Calculated properties

Calculations on a Pb dopant on a Sn site in Sn2NbS6 (C2/m) (substituted fraction x = 1/12) with rVV10 (remark: doubtful: the cells may differ in a second way, such as a distortion that only some of them made, so their differences needn't come from the stated change) yield a DOS within ~0.4 eV of E_F of 0.252 states/eV per atom.
Calculations on an Y dopant on a La site (site 3 of 4) in Al2InLa9 (P4/mmm) (substituted fraction x = 1/18) with r²SCAN yield a DOS within ~0.4 eV of E_F of 1.143 states/eV per atom.
Calculations on an Ag dopant on a Pt site in AlPtRuMo5 (Pmm2) (substituted fraction x = 1/4) with WC yield a DOS within ~0.4 eV of E_F of 0.626 states/eV per atom.
Calculations on a neutral Ir-site vacancy in Co4IrNb (F-43m) (24-atom host supercell) with HSE06 (remark: doubtful: the run may have ended in a false, metastable or unconverged electronic or spin state) yield a DOS within ~0.4 eV of E_F of 0.396 states/eV per atom, a DOS spin polarization near E_F of -18.97 %, a total spin magnetic moment of the cell of 27.19 μ_B and a largest atomic spin magnetic moment of 2.048 μ_B.
Calculations on a neutral Sr vacancy in SrZn2GeSi (I4mm) (25-atom cell) with optB88-vdW yield a DOS within ~0.4 eV of E_F of 0.220 states/eV per atom.
Calculations on Al6Au3Co (P3m1) with OFR2 yield a DOS within ~0.4 eV of E_F of 0.245 states/eV per atom.
With PBEsol, we obtain for Sc2RhGeSi (C2/m) a DOS within ~0.4 eV of E_F of 0.575 states/eV per atom.
Calculations on a neutral Ru antisite on the Pt site (next to 8 Al and 2 Cu) in Al8CuPt2Ru (P422) (24-atom host supercell) with LAK yield a DOS within ~0.4 eV of E_F of 0.378 states/eV per atom.
Calculations on a Zn dopant on a Pd site (11-fold site) in AuPd5As (P4/mmm) (substituted fraction x = 1/20) with HSE06 yield a DOS within ~0.4 eV of E_F of 0.345 states/eV per atom.
With HSE06+D3(BJ), we obtain for VMo3S6Se2 (P3m1) a DOS within ~0.4 eV of E_F of 0.062 states/eV per atom, a DOS spin polarization near E_F of 30.36 % and a largest atomic spin magnetic moment of 1.196 μ_B.
With HSE06, we obtain for a neutral Te-site vacancy (8-fold site) in Sc7As2Te2 (Imm2) (33-atom host supercell) (remark: doubtful: the average over energy may be far from the value at the Fermi level itself, and can even change the other way) a DOS within ~0.4 eV of E_F of 0.554 states/eV per atom.
Calculations on Ti2WC2Si (P3m1) with HSE06 (remark: doubtful: the cell isn't fully relaxed) yield a DOS within ~0.4 eV of E_F of 0.302 states/eV per atom.